{"compound": "Li1 Ni3 O4", "space_group": "#12", "method": "Boltzmann equation in r2SCAN+U", "remark": "without scattering by spins", "lattice thermal conductivity anisotropy κ_max/κ_min at 300 K (r2SCAN+U, BTE)": 1.30, "minimum over directions of the lattice thermal conductivity κ_l at 300 K from Boltzmann transport using r2SCAN with a Hubbard U correction [W/m-K]": 9.35, "average lattice thermal conductivity at 300 K from the Boltzmann transport equation with r2SCAN+U [W/m-K]": 10.84, "κ_l,avg at T = 300 K and grain size d = 20 nm from r²SCAN+U [W/m-K]": 4.3}
{"compound": "Ca1 Pt1 Zn2(170) surface", "space_group": "#63", "method": "r2SCAN", "γ_surf [J/m2]": 0.91}
{"compound": "Fe1 Mg1 O4", "space_group": "#13", "method": "r2SCAN", "net magnetic moment μ [μB per atom]": 0.00}
{"compound": "Mn1 Pb2 S14 Tm6", "space_group": "#143", "method": "Boltzmann equation in r2SCAN", "remark": "without scattering by spins", "κ_ph anisotropy (most conductive over least conductive direction) at T = 300 K in r2SCAN": 1.48, "lattice thermal conductivity along the least conductive direction at 300 K (r2SCAN) [W/m-K]": 0.56, "average κ_L at 300 K (BTE, r2SCAN) [W/m-K]": 0.65}
{"compound": "SrCo2Ga3", "space_group": "P6/mmm", "system": "(20-21) surface", "method": "r2SCAN", "γ_surf [J/m2]": 0.99}
{"compound": "Ga2SnO4", "space_group": "Ama2", "method": "HSE06, on the structure from r2SCAN, of the electrons alone, at long wavelengths", "HSE06-calculated refractive-index anisotropy Δn": 0.078, "refractive index n (HSE06)": 1.934}
{"compound": "lead sesquioxide", "space_group": "#14", "method": "r2SCAN", "net magnetic moment μ [μB per atom]": 0.00}
{"compound": "Si3 Sr2 Zn1", "space_group": "#44", "method": "r2SCAN", "atomic volume [Å^3/atom]": 22.9}
{"compound": "Mg1 Mn1 Te2", "space_group": "#115", "method": "Boltzmann equation in r2SCAN", "ratio of coherence conductivity κ_c to total lattice thermal conductivity κ_L at 300 K (BTE with the r2SCAN functional) [%]": 0.40, "mode-averaged phonon linewidth normalized by frequency at 300 K with the r2SCAN meta-GGA [%]": 1.0}
{"compound": "Ag2CuTaTe4", "space_group": "P-42m", "method": "HSE06", "theoretical smallest direct band-gap energy E_g,dir [eV]": 2.26}
{"compound": "Ca3 Ge2 O7", "space_group": "#36", "method": "r2SCAN", "calculated density [g/cc]": 4.68, "energy relative to competing phases [meV atom⁻¹]": 82, "crystal binding energy relative to isolated atoms [eV atom⁻¹]": 5.43, "measured": "Ca3 Ge2 O7 (phase not stated): density = 3.63 g/cm³"}
{"compound": "Mn3 Ni2 O8", "space_group": "#12", "method": "r2SCAN+U, with HSE06's ε∞", "highest Γ-point phonon frequency including LO–TO splitting [cm^-1]": 738}
{"compound": "MoF6", "space_group": "Pnma", "system": "(011) surface", "method": "r2SCAN+rVV10", "γ_surf [J/m2]": 0.13}
{"compound": "Mo2 N6 Pr3", "space_group": "#139", "method": "r2SCAN", "calculated density [g/cc]": 7.40, "energy relative to competing phases [meV atom⁻¹]": 26, "N(E_F) [per eV per atom]": 0.35}
{"compound": "Ba1 Bi2", "space_group": "#11", "method": "r2SCAN+rVV10, from the Fermi surface", "average plasma frequency [eV]": 1.43}
{"compound": "Cd2 P1 Sb3 Sn2", "space_group": "#5", "method": "Boltzmann equation in r2SCAN+rVV10", "ratio of coherence conductivity κ_c to total lattice thermal conductivity κ_L at 300 K (BTE with the r2SCAN functional) [%]": 1.00, "mean fractional phonon linewidth ⟨Γ/ω⟩ at T = 300 K from vdW-corrected r²SCAN [%]": 1.6}
{"compound": "Cu2 Ge1 Mg1 Te4", "space_group": "#121", "method": "Slack's formula on r2SCAN's elastic constants", "κ_L (Slack, 300 K) [W/m-K]": 2.18}
{"compound": "Bi2 S1 Se2", "space_group": "#166", "method": "strained cells' stresses (r2SCAN+D4)", "longitudinal modulus M passed to AMSET [GPa]": 57}
{"compound": "S4 Ta3", "space_group": "#176", "method": "r2SCAN, from the Fermi surface", "average plasma frequency [eV]": 1.94}
{"compound": "Ge2Te3", "space_group": "P-1", "method": "r2SCAN", "incompressibility [GPa]": 9}
{"compound": "Ba5Bi3F", "space_group": "Pnma", "method": "r2SCAN+rVV10", "incompressibility [GPa]": 30}
{"compound": "In2 Pb1 Te4(010) surface", "space_group": "#66", "method": "r2SCAN+rVV10", "γ_surf [J/m2]": 0.27}
{"compound": "Te3 Y4 Zn1", "space_group": "#63", "system": "wavelength: 633, thickness: 10", "method": "r2SCAN+rVV10, for the best-conducting or the mean polarisation", "remark": "above a zero of ε1 at 2.15 eV that is too damped to count", "lowest plasmon energy ħω_p (highest-conductivity or averaged polarization) [eV]": 15.37}
{"compound": "Na2 Pd2 Sb1(100) surface", "space_group": "#15", "method": "r2SCAN", "γ_surf [J/m2]": 0.70}
{"compound": "Fe1 O4 Rh1 Zn1", "space_group": "#74", "method": "derived from displacements and Berry phases for the dielectric response (r2SCAN+U)", "mean polar phonon frequency [cm^-1]": 223}
{"compound": "S2 Sb3 Te2", "space_group": "#12", "method": "r2SCAN+rVV10, from the Fermi surface", "average plasma frequency [eV]": 3.77}
{"compound": "MnTi4(PO4)6", "space_group": "R-3", "method": "r2SCAN+U", "remark": "the magnetic order is undecided", "net magnetic moment μ [μB per atom]": 0.14}
{"compound": "silicon monotelluride", "space_group": "#62", "method": "r2SCAN+D4", "modulus of rigidity (G) [GPa]": 13, "elastic modulus [GPa]": 33}
{"compound": "Sb1 Se6 Te2", "space_group": "#2", "method": "r2SCAN+rVV10", "heat of formation [eV atom⁻¹]": 0.01}
{"compound": "Pd3B", "space_group": "Pnma", "method": "isotropic Eliashberg theory in r2SCAN", "T_c obtained from the isotropic Eliashberg equations with the r²SCAN functional [K]": 0.0}
{"compound": "Ge1 Hf1 S3", "space_group": "#62", "method": "r2SCAN+rVV10", "remark": "without LO-TO splitting", "highest-frequency Γ mode without LO–TO splitting [cm^-1]": 345}
{"compound": "Mg3 S2 Se1", "space_group": "#9", "method": "DD-r2SCANH with spin-orbit coupling", "theoretical electronic band gap [eV]": 5.10}